Within r2SCAN+rVV10, EuCaTe₂ in R3̄m is found to have an electric field gradient (EFG) V_zz at calcium nuclei of 0.09 ×10²¹ V/m², a (V_xx − V_yy)/V_zz at the Ca site of 0.00, an absolute value of the nuclear quadrupole coupling constant of calcium of 0.089 MHz, a max. NQR freq. (Ca) of 0.019 MHz, an electric field gradient (EFG) V_zz at europium nuclei of -0.39 ×10²¹ V/m² and a (V_xx − V_yy)/V_zz at the Eu site of 0.00.
C₁₆H₁₂Br₂N₄Zn in P1̄ was studied in r2SCAN+rVV10, where its electric field gradient (EFG) V_zz at zinc nuclei equals -1.91 ×10²¹ V/m², its (V_xx − V_yy)/V_zz at the Zn site equals 0.90, its absolute value of the nuclear quadrupole coupling constant of zinc equals 5.63 MHz and its max. NQR freq. (Zn) equals 1.51 MHz.